Relaxed structures from a DFT study of W on Si's site at the Si core of the basal 30° Shockley partial in SiC (P63mc)

They can include metastable forms and reference structures, such as a clean host or a free molecule. Learned potentials proposed many of the starting structures, and made any amorphous part.

The defect in the perfect supercell (C448Si447W, net moment 2 μB), relaxed in r2SCAN:
896
Lattice="18.6574 -20.1532 -1.5388 18.6574 20.1532 1.5388 0 0 12.3107" pbc="T T T"
Si 17.763 -17.621 0.007
C 17.764 -15.726 0.007
Si 15.988 -15.11 0.002
Si 21.327 -15.111 0.001
C 15.99 -13.223 0
C 21.325 -13.223 0.001
Si 14.214 -12.594 0
Si 19.546 -12.594 0
Si 24.878 -12.596 0
C 14.215 -10.7 0
C 19.546 -10.7 0
C 24.877 -10.701 0
Si 10.662 -10.078 0
Si 15.992 -10.077 0
Si 21.323 -10.077 0
Si 26.653 -10.078 0
C 10.662 -8.189 0
C 15.992 -8.188 0
C 21.323 -8.188 0
C 26.653 -8.189 0
Si 7.11 -7.559 0
Si 12.439 -7.558 0
Si 17.769 -7.557 0
Si 23.099 -7.558 0
Si 28.429 -7.559 0
C 7.112 -5.665 0
C 12.44 -5.663 0
C 17.77 -5.663 0
C 23.099 -5.663 0
C 28.428 -5.664 0
Si 5.335 -5.042 0
Si 10.664 -5.04 0
Si 15.993 -5.039 0
Si 21.322 -5.039 0
Si 26.651 -5.04 0
Si 31.981 -5.041 0
C 5.337 -3.153 0
C 10.665 -3.151 0
C 15.994 -3.151 0
C 21.322 -3.151 0
C 26.65 -3.151 0
C 31.978 -3.151 0
Si 3.559 -2.524 0
Si 8.889 -2.52 0
Si 14.217 -2.52 0
Si 19.546 -2.52 0
Si 24.874 -2.52 0
Si 30.201 -2.52 0
C 35.365 -0.676 0
C 3.561 -0.627 0
C 8.891 -0.625 0
C 14.218 -0.625 0
C 19.546 -0.625 0
C 24.873 -0.625 0
C 30.195 -0.626 0
Si 5.341 -0.002 0
Si 10.666 -0.001 0
Si 15.994 -0.001 0
Si 21.322 -0.001 0
Si 26.649 -0.001 0
Si 31.97 -0.002 0
C 18.656 -18.262 1.543
Si 20.436 -17.633 1.539
C 15.1 -15.737 1.541
C 20.434 -15.738 1.538
Si 18.657 -15.11 1.541
C 13.325 -13.226 1.539
C 18.658 -13.223 1.54
C 23.99 -13.226 1.539
Si 16.88 -12.594 1.539
Si 22.212 -12.594 1.54
C 11.55 -10.701 1.539
C 16.881 -10.7 1.539
C 22.212 -10.7 1.539
Si 13.327 -10.077 1.539
Si 18.658 -10.077 1.539
Si 23.988 -10.077 1.539
C 7.998 -8.19 1.539
C 13.327 -8.189 1.539
C 18.658 -8.188 1.539
C 23.988 -8.189 1.539
C 29.318 -8.19 1.539
Si 9.775 -7.558 1.539
Si 15.104 -7.558 1.539
Si 20.434 -7.557 1.539
Si 25.764 -7.558 1.539
C 9.776 -5.664 1.539
C 15.105 -5.663 1.539
C 20.434 -5.663 1.539
C 25.764 -5.664 1.539
C 31.093 -5.665 1.539
Si 8 -5.04 1.539
Si 13.329 -5.04 1.539
Si 18.658 -5.039 1.539
Si 23.987 -5.039 1.539
Si 29.316 -5.04 1.539
C 8.001 -3.152 1.539
C 13.329 -3.151 1.539
C 18.658 -3.151 1.539
C 23.986 -3.151 1.539
C 29.314 -3.151 1.54
Si 6.225 -2.521 1.539
Si 11.553 -2.52 1.539
Si 16.882 -2.52 1.539
Si 22.21 -2.52 1.539
Si 27.538 -2.52 1.539
Si 32.86 -2.522 1.544
C 6.228 -0.626 1.54
C 11.554 -0.625 1.539
C 16.882 -0.625 1.539
C 22.209 -0.625 1.539
C 27.535 -0.625 1.539
Si 8.004 -0.001 1.539
Si 13.33 -0.001 1.539
Si 18.658 -0.001 1.539
Si 23.985 -0.001 1.539
Si 29.311 -0.001 1.54
C 2.673 1.891 1.541
C 8.001 1.888 1.539
C 13.329 1.887 1.539
C 18.658 1.888 1.539
C 23.986 1.888 1.539
C 29.314 1.887 1.539
C 34.642 1.891 1.542
Si 4.449 2.522 1.541
Si 9.777 2.519 1.539
Si 15.105 2.519 1.539
Si 20.434 2.519 1.539
Si 25.763 2.519 1.539
Si 31.091 2.519 1.54
C 4.447 4.416 1.54
C 9.775 4.413 1.539
C 15.105 4.413 1.539
C 20.434 4.414 1.539
C 25.764 4.413 1.539
C 31.093 4.414 1.539
Si 7.999 5.038 1.539
Si 13.328 5.037 1.539
Si 18.658 5.037 1.539
Si 23.987 5.037 1.539
Si 29.317 5.037 1.539
C 7.997 6.926 1.539
C 13.328 6.926 1.539
C 18.658 6.926 1.539
C 23.988 6.926 1.539
C 29.318 6.926 1.539
Si 11.55 7.557 1.539
Si 16.881 7.557 1.539
Si 22.211 7.557 1.539
Si 27.541 7.557 1.539
C 11.55 9.451 1.539
C 16.881 9.452 1.539
C 22.212 9.451 1.539
C 27.542 9.451 1.539
Si 13.326 10.074 1.539
Si 18.658 10.075 1.539
Si 23.989 10.074 1.539
C 13.325 11.963 1.539
C 18.658 11.964 1.539
C 23.99 11.961 1.539
Si 15.101 12.593 1.539
Si 20.433 12.597 1.539
C 15.1 14.487 1.539
C 20.433 14.495 1.539
Si 18.657 15.128 1.539
C 18.657 17.049 1.539
Si 16.833 17.612 1.539
W 18.656 20.048 1.538
C 32.836 -0.627 1.555
Si 2.708 0.003 1.564
Si 34.603 0.003 1.559
C 0.975 -0.676 1.682
Si 17.766 -17.63 3.08
C 17.767 -15.736 3.079
Si 15.99 -15.113 3.078
Si 21.324 -15.115 3.077
C 15.991 -13.225 3.078
C 21.324 -13.226 3.078
Si 14.214 -12.595 3.078
Si 19.547 -12.594 3.078
Si 24.878 -12.596 3.078
C 14.215 -10.701 3.078
C 19.547 -10.699 3.078
C 24.877 -10.701 3.078
Si 10.662 -10.078 3.078
Si 15.992 -10.077 3.078
Si 21.323 -10.076 3.078
Si 26.653 -10.078 3.078
C 10.663 -8.189 3.078
C 15.993 -8.188 3.078
C 21.323 -8.188 3.078
C 26.653 -8.189 3.078
Si 7.11 -7.559 3.078
Si 12.44 -7.558 3.078
Si 17.769 -7.557 3.078
Si 23.099 -7.558 3.078
Si 28.429 -7.559 3.078
C 7.112 -5.665 3.078
C 12.441 -5.663 3.078
C 17.77 -5.663 3.078
C 23.099 -5.663 3.078
C 28.428 -5.664 3.078
Si 5.336 -5.042 3.078
Si 10.664 -5.04 3.078
Si 15.993 -5.039 3.078
Si 21.322 -5.039 3.078
Si 26.651 -5.04 3.078
Si 31.98 -5.042 3.08
C 5.34 -3.154 3.079
C 10.666 -3.151 3.078
C 15.994 -3.151 3.078
C 21.322 -3.151 3.078
C 26.65 -3.151 3.078
C 31.976 -3.154 3.082
Si 3.566 -2.522 3.082
Si 8.89 -2.52 3.078
Si 14.218 -2.52 3.078
Si 19.546 -2.519 3.078
Si 24.874 -2.52 3.078
Si 30.199 -2.521 3.08
C 3.588 -0.627 3.096
C 8.891 -0.625 3.078
C 14.218 -0.625 3.078
C 19.545 -0.625 3.078
C 24.872 -0.625 3.078
C 30.191 -0.626 3.083
C 35.535 -0.627 3.078
Si 0.003 0.003 3.118
Si 5.352 0 3.086
Si 10.667 -0.001 3.078
Si 15.994 -0.001 3.078
Si 21.321 -0.001 3.078
Si 26.648 -0.001 3.078
Si 31.963 0 3.087
C 5.339 1.889 3.079
C 10.665 1.888 3.078
C 15.994 1.888 3.078
C 21.322 1.888 3.078
C 26.65 1.888 3.078
C 31.977 1.889 3.081
Si 7.114 2.52 3.079
Si 12.441 2.519 3.078
Si 17.77 2.519 3.078
Si 23.098 2.519 3.078
Si 28.427 2.519 3.078
Si 33.754 2.522 3.081
C 7.111 4.414 3.078
C 12.44 4.413 3.078
C 17.77 4.413 3.078
C 23.099 4.414 3.078
C 28.428 4.414 3.078
Si 5.334 5.038 3.079
Si 10.663 5.037 3.078
Si 15.993 5.037 3.078
Si 21.322 5.037 3.078
Si 26.652 5.037 3.078
Si 31.981 5.039 3.079
C 10.662 6.926 3.078
C 15.993 6.926 3.078
C 21.323 6.926 3.078
C 26.653 6.926 3.078
Si 8.885 7.557 3.078
Si 14.216 7.556 3.078
Si 19.546 7.557 3.078
Si 24.876 7.556 3.078
Si 30.206 7.557 3.078
C 8.884 9.451 3.078
C 14.215 9.451 3.078
C 19.546 9.452 3.078
C 24.877 9.451 3.078
Si 10.661 10.075 3.078
Si 15.992 10.075 3.078
Si 21.323 10.075 3.077
Si 26.654 10.075 3.078
C 15.992 11.964 3.078
C 21.323 11.965 3.077
Si 12.437 12.594 3.078
Si 17.769 12.596 3.076
Si 23.103 12.592 3.078
C 17.768 14.495 3.076
C 23.106 14.484 3.078
Si 15.985 15.105 3.082
Si 21.331 15.106 3.079
C 15.979 16.988 3.088
C 21.339 16.988 3.081
Si 19.569 17.612 3.116
C 18.655 -18.263 4.617
Si 20.435 -17.635 4.617
C 15.101 -15.738 4.617
C 20.434 -15.739 4.616
Si 18.657 -15.114 4.616
C 13.326 -13.226 4.617
C 18.658 -13.225 4.617
C 23.989 -13.227 4.617
Si 16.881 -12.595 4.617
Si 22.212 -12.596 4.617
C 11.55 -10.701 4.617
C 16.881 -10.7 4.617
C 22.212 -10.701 4.617
Si 13.327 -10.077 4.617
Si 18.658 -10.076 4.617
Si 23.988 -10.077 4.617
C 7.998 -8.19 4.617
C 13.328 -8.189 4.617
C 18.658 -8.188 4.617
C 23.988 -8.189 4.617
C 29.317 -8.19 4.617
Si 9.775 -7.559 4.617
Si 15.104 -7.558 4.617
Si 20.434 -7.557 4.617
Si 25.764 -7.558 4.617
C 9.776 -5.664 4.617
C 15.105 -5.663 4.617
C 20.434 -5.663 4.617
C 25.763 -5.664 4.617
C 31.092 -5.666 4.617
Si 8 -5.04 4.617
Si 13.329 -5.04 4.617
Si 18.658 -5.039 4.617
Si 23.987 -5.039 4.617
Si 29.315 -5.041 4.617
C 8.003 -3.152 4.617
C 13.33 -3.151 4.617
C 18.658 -3.151 4.617
C 23.986 -3.151 4.616
C 29.313 -3.152 4.618
Si 6.228 -2.521 4.618
Si 11.554 -2.52 4.617
Si 16.882 -2.52 4.617
Si 22.21 -2.52 4.616
Si 27.537 -2.52 4.617
Si 32.867 -2.521 4.618
C 0.892 -0.627 4.64
C 6.236 -0.626 4.621
C 11.555 -0.625 4.616
C 16.881 -0.625 4.617
C 22.209 -0.625 4.616
C 27.533 -0.625 4.618
C 32.865 -0.626 4.618
Si 2.673 -0.003 4.621
Si 8.008 -0.001 4.619
Si 13.331 -0.001 4.616
Si 18.658 -0.001 4.617
Si 23.985 -0.001 4.616
Si 29.308 -0.001 4.619
Si 34.643 -0.001 4.619
C 2.668 1.887 4.617
C 8.002 1.888 4.617
C 13.33 1.888 4.617
C 18.658 1.888 4.617
C 23.986 1.888 4.616
C 29.313 1.888 4.618
C 34.646 1.889 4.617
Si 4.446 2.518 4.617
Si 9.778 2.519 4.617
Si 15.106 2.519 4.617
Si 20.434 2.519 4.617
Si 25.762 2.519 4.617
Si 31.09 2.521 4.618
C 4.444 4.413 4.617
C 9.776 4.414 4.617
C 15.105 4.413 4.617
C 20.434 4.413 4.617
C 25.763 4.414 4.617
C 31.092 4.415 4.617
Si 7.999 5.038 4.617
Si 13.328 5.037 4.617
Si 18.658 5.037 4.617
Si 23.987 5.037 4.616
Si 29.316 5.038 4.617
C 7.998 6.926 4.617
C 13.328 6.926 4.617
C 18.658 6.926 4.616
C 23.988 6.926 4.617
C 29.317 6.926 4.617
Si 11.55 7.556 4.617
Si 16.881 7.556 4.617
Si 22.211 7.557 4.616
Si 27.541 7.557 4.617
C 11.55 9.451 4.617
C 16.881 9.451 4.617
C 22.211 9.452 4.616
C 27.542 9.451 4.617
Si 13.326 10.074 4.617
Si 18.657 10.075 4.616
Si 23.989 10.074 4.617
C 13.325 11.962 4.617
C 18.657 11.964 4.616
C 23.99 11.962 4.617
Si 15.101 12.591 4.618
Si 20.435 12.593 4.617
C 15.099 14.484 4.62
C 20.435 14.487 4.617
Si 18.655 15.105 4.622
C 18.652 16.987 4.629
Si 16.878 17.629 4.617
Si 17.766 -17.63 6.153
C 17.767 -15.736 6.154
Si 15.99 -15.113 6.155
Si 21.324 -15.115 6.155
C 15.991 -13.225 6.155
C 21.324 -13.226 6.155
Si 14.214 -12.595 6.156
Si 19.547 -12.594 6.155
Si 24.878 -12.596 6.155
C 14.215 -10.701 6.156
C 19.547 -10.699 6.155
C 24.877 -10.701 6.155
Si 10.662 -10.078 6.155
Si 15.992 -10.077 6.155
Si 21.323 -10.076 6.155
Si 26.653 -10.078 6.155
C 10.663 -8.189 6.155
C 15.993 -8.188 6.155
C 21.323 -8.188 6.155
C 26.652 -8.19 6.155
Si 7.109 -7.559 6.155
Si 12.44 -7.558 6.155
Si 17.769 -7.557 6.156
Si 23.099 -7.558 6.155
Si 28.429 -7.559 6.155
C 7.11 -5.664 6.155
C 12.441 -5.663 6.155
C 17.77 -5.663 6.155
C 23.099 -5.663 6.155
C 28.427 -5.665 6.156
Si 5.334 -5.04 6.155
Si 10.665 -5.04 6.155
Si 15.993 -5.039 6.155
Si 21.322 -5.039 6.155
Si 26.651 -5.04 6.155
Si 31.98 -5.041 6.155
C 5.336 -3.151 6.155
C 10.667 -3.152 6.155
C 15.994 -3.151 6.155
C 21.322 -3.151 6.155
C 26.649 -3.152 6.155
C 31.979 -3.153 6.155
Si 3.559 -2.52 6.155
Si 8.892 -2.52 6.155
Si 14.218 -2.52 6.155
Si 19.546 -2.519 6.155
Si 24.873 -2.52 6.155
Si 30.202 -2.521 6.155
C 3.564 -0.626 6.155
C 8.896 -0.626 6.155
C 14.218 -0.625 6.155
C 19.545 -0.625 6.155
C 24.871 -0.625 6.155
C 30.2 -0.625 6.155
C 35.535 -0.626 6.155
Si -0.002 0.001 6.155
Si 5.341 -0.002 6.155
Si 10.669 -0.001 6.155
Si 15.994 -0.001 6.155
Si 21.321 -0.001 6.155
Si 26.646 -0.001 6.155
Si 31.977 -0.001 6.155
C 5.336 1.887 6.155
C 10.666 1.888 6.155
C 15.994 1.888 6.155
C 21.322 1.888 6.155
C 26.649 1.888 6.155
C 31.979 1.888 6.155
Si 7.112 2.519 6.155
Si 12.442 2.519 6.155
Si 17.77 2.519 6.155
Si 23.098 2.519 6.155
Si 28.425 2.52 6.155
Si 33.757 2.52 6.155
C 7.11 4.414 6.155
C 12.441 4.413 6.155
C 17.77 4.413 6.155
C 23.099 4.413 6.155
C 28.427 4.414 6.155
Si 5.332 5.037 6.155
Si 10.664 5.037 6.155
Si 15.993 5.037 6.155
Si 21.323 5.037 6.155
Si 26.651 5.037 6.155
Si 31.982 5.039 6.155
C 10.662 6.926 6.155
C 15.993 6.925 6.155
C 21.323 6.926 6.155
C 26.652 6.926 6.155
Si 8.886 7.557 6.155
Si 14.216 7.556 6.155
Si 19.546 7.556 6.155
Si 24.876 7.557 6.155
Si 30.206 7.557 6.155
C 8.884 9.451 6.155
C 14.215 9.45 6.155
C 19.546 9.451 6.155
C 24.877 9.451 6.156
Si 10.661 10.075 6.155
Si 15.992 10.073 6.156
Si 21.323 10.074 6.155
Si 26.654 10.075 6.156
C 15.991 11.96 6.156
C 21.324 11.963 6.156
Si 12.436 12.593 6.156
Si 17.767 12.591 6.157
Si 23.101 12.594 6.155
C 17.765 14.483 6.158
C 23.102 14.489 6.155
Si 15.989 15.111 6.157
Si 21.324 15.113 6.156
C 15.988 17 6.156
C 21.325 17.002 6.156
Si 19.546 17.631 6.162
C 18.656 -18.262 7.69
Si 20.436 -17.633 7.694
C 15.1 -15.737 7.693
C 20.434 -15.738 7.695
Si 18.657 -15.11 7.692
C 13.325 -13.226 7.694
C 18.658 -13.223 7.693
C 23.99 -13.226 7.694
Si 16.88 -12.594 7.694
Si 22.212 -12.594 7.693
C 11.55 -10.701 7.694
C 16.881 -10.7 7.694
C 22.212 -10.7 7.694
Si 13.327 -10.077 7.694
Si 18.658 -10.077 7.694
Si 23.988 -10.077 7.694
C 7.998 -8.19 7.694
C 13.328 -8.189 7.694
C 18.658 -8.188 7.694
C 23.988 -8.189 7.694
C 29.317 -8.19 7.694
Si 9.775 -7.559 7.694
Si 15.104 -7.558 7.694
Si 20.434 -7.557 7.694
Si 25.764 -7.558 7.694
C 9.776 -5.664 7.694
C 15.105 -5.663 7.694
C 20.434 -5.663 7.694
C 25.763 -5.664 7.694
C 31.092 -5.666 7.693
Si 8 -5.04 7.694
Si 13.329 -5.04 7.694
Si 18.658 -5.039 7.694
Si 23.987 -5.04 7.694
Si 29.315 -5.041 7.694
C 8.003 -3.152 7.694
C 13.33 -3.151 7.694
C 18.658 -3.151 7.694
C 23.986 -3.151 7.694
C 29.313 -3.152 7.693
Si 6.228 -2.521 7.693
Si 11.554 -2.52 7.694
Si 16.882 -2.52 7.694
Si 22.21 -2.52 7.694
Si 27.537 -2.52 7.694
Si 32.867 -2.521 7.693
C 0.892 -0.627 7.67
C 6.236 -0.626 7.689
C 11.555 -0.625 7.695
C 16.881 -0.625 7.694
C 22.209 -0.625 7.694
C 27.533 -0.625 7.692
C 32.865 -0.626 7.693
Si 2.673 -0.003 7.69
Si 8.008 -0.001 7.692
Si 13.331 -0.001 7.695
Si 18.658 -0.001 7.694
Si 23.985 -0.001 7.694
Si 29.308 -0.001 7.691
Si 34.643 -0.001 7.692
C 2.668 1.887 7.694
C 8.002 1.888 7.694
C 13.33 1.888 7.694
C 18.658 1.888 7.694
C 23.986 1.888 7.694
C 29.313 1.888 7.693
C 34.646 1.888 7.694
Si 4.446 2.518 7.694
Si 9.778 2.519 7.694
Si 15.106 2.519 7.694
Si 20.434 2.519 7.694
Si 25.762 2.519 7.694
Si 31.09 2.521 7.693
C 4.444 4.413 7.694
C 9.776 4.414 7.694
C 15.105 4.413 7.694
C 20.434 4.413 7.694
C 25.763 4.414 7.694
C 31.092 4.415 7.694
Si 7.999 5.037 7.694
Si 13.328 5.037 7.694
Si 18.658 5.037 7.694
Si 23.987 5.037 7.694
Si 29.316 5.038 7.694
C 7.997 6.926 7.694
C 13.327 6.925 7.694
C 18.658 6.926 7.694
C 23.988 6.926 7.694
C 29.317 6.926 7.694
Si 11.55 7.556 7.694
Si 16.881 7.556 7.694
Si 22.211 7.556 7.694
Si 27.541 7.557 7.694
C 16.881 9.45 7.694
C 11.55 9.451 7.694
C 22.212 9.451 7.694
C 27.542 9.451 7.694
Si 13.326 10.074 7.694
Si 18.658 10.073 7.694
Si 23.989 10.075 7.694
C 13.325 11.962 7.694
C 18.658 11.961 7.694
C 23.989 11.963 7.694
Si 15.102 12.592 7.694
Si 20.434 12.593 7.694
C 15.1 14.487 7.694
C 20.434 14.489 7.694
Si 18.655 15.109 7.694
C 18.655 16.997 7.694
Si 16.878 17.631 7.694
Si 17.763 -17.621 9.226
C 17.763 -15.726 9.226
Si 15.988 -15.11 9.231
Si 21.327 -15.111 9.232
C 15.99 -13.223 9.233
C 21.325 -13.223 9.232
Si 14.214 -12.594 9.233
Si 19.546 -12.594 9.233
Si 24.877 -12.596 9.233
C 14.215 -10.7 9.233
C 19.546 -10.7 9.233
C 24.877 -10.701 9.233
Si 10.662 -10.078 9.233
Si 15.992 -10.077 9.233
Si 21.323 -10.077 9.233
Si 26.653 -10.078 9.233
C 10.663 -8.189 9.233
C 15.992 -8.188 9.233
C 21.323 -8.188 9.233
C 26.652 -8.189 9.233
Si 7.11 -7.559 9.233
Si 12.44 -7.558 9.233
Si 17.769 -7.558 9.233
Si 23.099 -7.558 9.233
Si 28.429 -7.559 9.233
C 7.112 -5.665 9.233
C 12.44 -5.663 9.233
C 17.77 -5.663 9.233
C 23.099 -5.663 9.233
C 28.428 -5.664 9.233
Si 5.336 -5.042 9.232
Si 10.664 -5.04 9.233
Si 15.993 -5.039 9.233
Si 21.322 -5.039 9.233
Si 26.651 -5.04 9.233
Si 31.98 -5.042 9.231
C 5.34 -3.154 9.231
C 10.666 -3.151 9.233
C 15.994 -3.151 9.233
C 21.322 -3.151 9.233
C 26.65 -3.151 9.233
C 31.976 -3.154 9.229
Si 3.566 -2.522 9.229
Si 8.89 -2.52 9.233
Si 14.218 -2.52 9.233
Si 19.546 -2.52 9.233
Si 24.874 -2.52 9.233
Si 30.199 -2.521 9.231
C 3.588 -0.627 9.215
C 8.891 -0.625 9.233
C 14.218 -0.625 9.233
C 19.545 -0.625 9.233
C 24.872 -0.625 9.233
C 30.191 -0.626 9.228
C 35.535 -0.627 9.233
Si 0.003 0.004 9.192
Si 5.353 0 9.225
Si 10.667 -0.001 9.233
Si 15.994 -0.001 9.233
Si 21.321 -0.001 9.233
Si 26.648 -0.001 9.233
Si 31.963 0 9.223
C 5.339 1.889 9.232
C 10.665 1.887 9.233
C 15.994 1.888 9.233
C 21.322 1.888 9.233
C 26.65 1.888 9.233
C 31.977 1.889 9.23
Si 7.114 2.52 9.232
Si 12.441 2.519 9.233
Si 17.77 2.519 9.233
Si 23.098 2.519 9.233
Si 28.427 2.519 9.233
Si 33.754 2.522 9.23
C 7.111 4.414 9.233
C 12.44 4.413 9.233
C 17.77 4.413 9.233
C 23.099 4.413 9.233
C 28.428 4.414 9.233
Si 5.334 5.038 9.232
Si 10.663 5.037 9.233
Si 15.993 5.037 9.233
Si 21.323 5.037 9.233
Si 26.652 5.037 9.233
Si 31.981 5.039 9.232
C 10.662 6.926 9.233
C 15.993 6.925 9.233
C 21.323 6.926 9.233
C 26.653 6.926 9.233
Si 8.885 7.557 9.233
Si 14.216 7.556 9.233
Si 19.546 7.556 9.233
Si 24.876 7.557 9.233
Si 30.206 7.557 9.233
C 14.215 9.45 9.233
C 8.884 9.451 9.233
C 19.546 9.451 9.233
C 24.877 9.451 9.233
Si 10.661 10.074 9.233
Si 15.992 10.073 9.233
Si 21.323 10.074 9.233
Si 26.654 10.075 9.233
C 15.991 11.96 9.232
C 21.324 11.963 9.233
Si 12.436 12.593 9.233
Si 17.767 12.591 9.232
Si 23.101 12.594 9.233
C 17.765 14.483 9.231
C 23.102 14.489 9.233
Si 15.989 15.11 9.232
Si 21.324 15.113 9.233
C 15.988 17 9.232
C 21.325 17.002 9.232
Si 19.546 17.631 9.227
C 0.976 -0.676 10.628
Si 2.708 0.003 10.746
C 18.657 -18.191 10.772
Si 20.444 -17.621 10.772
C 15.102 -15.738 10.772
C 20.444 -15.726 10.772
Si 18.657 -15.116 10.772
C 13.325 -13.226 10.772
C 18.658 -13.226 10.772
C 23.989 -13.226 10.772
Si 16.88 -12.595 10.772
Si 22.212 -12.594 10.772
C 11.55 -10.701 10.772
C 16.881 -10.7 10.772
C 22.212 -10.7 10.772
Si 13.327 -10.077 10.772
Si 18.658 -10.077 10.772
Si 23.988 -10.077 10.772
C 7.998 -8.19 10.772
C 13.327 -8.188 10.772
C 18.658 -8.188 10.772
C 23.988 -8.189 10.772
C 29.318 -8.19 10.772
Si 9.775 -7.558 10.772
Si 15.104 -7.558 10.772
Si 20.434 -7.558 10.772
Si 25.764 -7.558 10.772
C 9.776 -5.664 10.772
C 15.105 -5.663 10.772
C 20.434 -5.663 10.772
C 25.764 -5.664 10.772
C 31.093 -5.665 10.772
Si 8 -5.04 10.772
Si 13.329 -5.04 10.772
Si 18.658 -5.039 10.772
Si 23.987 -5.039 10.772
Si 29.316 -5.04 10.772
C 8.001 -3.152 10.772
C 13.329 -3.151 10.772
C 18.658 -3.151 10.772
C 23.986 -3.151 10.772
C 29.314 -3.151 10.771
Si 6.225 -2.521 10.771
Si 11.553 -2.52 10.772
Si 16.882 -2.52 10.772
Si 22.21 -2.52 10.772
Si 27.538 -2.52 10.772
Si 32.86 -2.522 10.766
C 6.228 -0.626 10.771
C 11.554 -0.625 10.772
C 16.882 -0.625 10.772
C 22.209 -0.625 10.772
C 27.535 -0.625 10.771
C 32.836 -0.627 10.756
Si 8.004 -0.001 10.772
Si 13.33 -0.001 10.772
Si 18.658 -0.001 10.772
Si 23.985 -0.001 10.772
Si 29.31 -0.001 10.771
Si 34.603 0.003 10.752
C 2.673 1.891 10.769
C 8.001 1.888 10.772
C 13.329 1.887 10.772
C 18.658 1.888 10.772
C 23.986 1.888 10.772
C 29.314 1.887 10.771
C 34.642 1.891 10.768
Si 4.45 2.522 10.77
Si 9.777 2.519 10.772
Si 15.105 2.519 10.772
Si 20.434 2.519 10.772
Si 25.763 2.519 10.772
Si 31.091 2.519 10.771
C 4.447 4.416 10.771
C 9.775 4.413 10.772
C 15.105 4.413 10.772
C 20.434 4.413 10.772
C 25.764 4.413 10.772
C 31.093 4.414 10.772
Si 7.999 5.038 10.772
Si 13.328 5.037 10.772
Si 18.658 5.037 10.772
Si 23.987 5.037 10.772
Si 29.317 5.037 10.772
C 7.997 6.926 10.772
C 13.327 6.925 10.772
C 18.658 6.926 10.772
C 23.988 6.926 10.772
C 29.318 6.926 10.772
Si 11.55 7.556 10.772
Si 16.881 7.556 10.772
Si 22.211 7.557 10.772
Si 27.541 7.557 10.772
C 11.549 9.451 10.772
C 16.881 9.451 10.772
C 22.212 9.452 10.772
C 27.542 9.451 10.772
Si 13.326 10.074 10.772
Si 18.657 10.075 10.772
Si 23.989 10.074 10.772
C 13.325 11.962 10.772
C 18.657 11.964 10.773
C 23.99 11.962 10.771
Si 15.101 12.591 10.77
Si 20.435 12.593 10.771
C 15.099 14.484 10.768
C 20.435 14.487 10.771
Si 18.655 15.105 10.766
C 18.652 16.987 10.759
Si 16.878 17.629 10.771
C 5.336 1.888 12.311
C 10.665 1.887 12.311
C 15.994 1.888 12.311
C 21.322 1.888 12.311
C 26.65 1.888 12.311
C 31.979 1.887 12.311
Si 7.112 2.519 12.311
Si 12.441 2.519 12.311
Si 17.77 2.519 12.311
Si 23.098 2.519 12.311
Si 28.427 2.519 12.311
Si 33.757 2.52 12.311
C 7.111 4.414 12.311
C 12.44 4.413 12.311
C 17.77 4.413 12.311
C 23.099 4.413 12.311
C 28.428 4.413 12.311
Si 5.334 5.039 12.311
Si 10.663 5.037 12.311
Si 15.993 5.037 12.311
Si 21.323 5.037 12.311
Si 26.652 5.037 12.311
Si 31.983 5.038 12.311
C 10.662 6.926 12.311
C 15.992 6.926 12.311
C 21.323 6.926 12.311
C 26.653 6.926 12.311
Si 8.885 7.557 12.311
Si 14.216 7.556 12.311
Si 19.546 7.557 12.311
Si 24.876 7.556 12.311
Si 30.206 7.557 12.311
C 8.884 9.451 12.311
C 14.215 9.451 12.311
C 19.546 9.452 12.311
C 24.877 9.451 12.31
Si 10.661 10.075 12.311
Si 15.992 10.075 12.311
Si 21.323 10.075 12.311
Si 26.654 10.075 12.311
C 15.992 11.964 12.31
C 21.323 11.965 12.311
Si 12.437 12.594 12.311
Si 17.769 12.596 12.312
Si 23.103 12.592 12.311
C 17.768 14.495 12.312
C 23.106 14.484 12.311
Si 15.985 15.105 12.306
Si 21.331 15.106 12.309
C 15.979 16.988 12.3
C 21.34 16.988 12.307
Si 19.569 17.612 12.273
